DFT results

r2SCAN meta-GGA predicts that L12 PaIr₃ has a DOS within ~0.2 eV of EF of 0.444 states/eV per atom and an average electron speed at the Fermi level of 6.599 10⁵ m/s.